Simulation summary

We ran HSEsol on RbAg3Se2 in #164 and found that its calculated band gap is 2.45 eV.
We ran r2SCAN on Mn3AsSe2 in R3m and found that its density is 5.72 g/cm³, its energy above competing phases is 76 meV/atom, its cohesive energy is 3.64 eV/atom and its states at Fermi level is 0.16 per eV per atom.
When Cr2F9 in #1 is calculated with r²SCAN+U, the calculated band gap is 0.00 eV.
We ran r²SCAN+rVV10 on Cs2CeAt6 in #12 and found that its volume is 49.1 Å³ per atom.
We ran HSE06 on ZnPtO3 in R-3 and found that its calculated band gap is 3.34 eV.
We ran GW (G0W0 from r²SCAN) on Na2C2 in C2/m (start: r²SCAN) and found that its calculated band gap is 6.77 eV.
We ran r²SCAN+rVV10 on CsPaCl6 in #163 and found that its formation energy is -2.28 eV per atom.
When LiSAF in #216 is calculated with PBE, the net magnetic moment is 0.00 μB per atom.
We ran r²SCAN+U on Co3Si4O12 in C2/m (remark: the magnetic order is undecided) and found that its largest atomic moment is 2.58 μB, its magnetisation is 0.16 T and its lead of parallel spins over the best other order is 0.0 meV per magnetic atom.
When ZnThN2 in #33 is calculated with r2SCAN, the net magnetic moment is 0.00 μB per atom.
When H2SiO2 in #204 is calculated with r2SCAN, the density is 1.73 g/cm³, the energy above competing phases is 10 meV/atom and the cohesive energy is 4.81 eV/atom.
When Hf2ReRu3Si2 in Pn-3m is calculated with PBE, the bulk modulus is 228 GPa.
When Y2MnTe4 in #227 is calculated with PBE, the calculated band gap is 0.56 eV.
We ran PBEsol, Reuss's bound at 300 K on LaWO3N in #46 and found that its Reuss bulk modulus at 300 K by PBEsol is 106 GPa.
When K2NiF5 in P4/mmm is calculated with r²SCAN+U, the largest atomic moment is 0.91 μB, the magnetisation is 0.00 T and the lead of parallel spins over the best other order is -81 meV per magnetic atom.
When Y2Os2Rh3B4 in #69 is calculated with r2SCAN, the formation energy is -0.69 eV per atom.